Simulation summary

At the ωB97X-D3(BJ) level, gaseous MgF (name: magnesium monofluoride) shows a r(Mg-F) of 1.771 Å.

According to ωB97X-D3(BJ), gaseous MgF(OH)⁺ (doublet, cation of: fluoro(hydroxo)magnesium) has a r(Mg-F) of 1.715 Å, a r(Mg-O) of 2.047 Å and a F–Mg–O interatomic angle of 176 deg.

At the ωB97X-D3(BJ) level, gaseous MgF2⁻ (doublet, anion of: magnesium difluoride) shows a center-to-ligand Mg-F separation of 1.826 Å and a ∠F–Mg–F of 123 deg.

At the ωB97X-D3(BJ) level, gaseous MgFCl⁺ (doublet, cation of: chlorofluoromagnesium) shows a r(Mg-F) of 1.714 Å, a r(Mg-Cl) of 2.459 Å and a Cl–Mg–F interatomic angle of 179 deg.